MS-PBEl predicts that PbHg₄S₃Te₂ (space group I4/mmm) has a computed VBM–CBM gap of 0.0 eV.

DFT-r2SCAN gives LaNa2BiS4 (space group P-1) (-1% uniaxial strain along [001]) a lattice constant a of 8.211 Å, a b-axis lattice constant of 8.263 Å, a unit-cell parameter c of 9.084 Å, a crystallographic density Dx of 4.429 g cm⁻³, a mean nearest-neighbour (NN) spacing of 2.854 Å and a min. Na–1NN distance of 2.875 Å.

MACE-MPA-0 (machine-learned potential) predicts that the Ir-Pt-Ni-Ga compound IrPtNiGa (space group P4/nmm) (remark: without LO-TO splitting) has a highest optical phonon frequency at Γ of 218 cm-1.

DFT-PBEsol predicts that the Sc-Zr-Ru compound Sc₃ZrRu₄ (space group C2/m) (remark: without LO-TO splitting) has a highest optical phonon frequency at Γ of 267 cm-1.